Calculated properties

| formula | space group | method | result |
|---|---|---|---|
| Ru4IrCo5 | P3m1 | MACE-MPA-0 (machine-learned potential) | single-crystal elastic constant C44 102.2 GPa; Voigt-Reuss-Hill Poisson ratio ν_VRH 0.283 |
| Nb8Ru3IrCo12 | R-3m, rhombohedral | SevenNet-l3i5 (machine-learned potential) | single-crystal elastic constant C44 44.52 GPa; maximum zone-centre vibrational frequency of the computational cell 311.7 cm⁻¹; Voigt-Reuss-Hill Poisson ratio ν_VRH 0.384; isotropic aggregate VP 5.447 km/s; S-wave velocity of the polycrystalline material 2.365 km/s; ΘD (elastic) 333.5 K |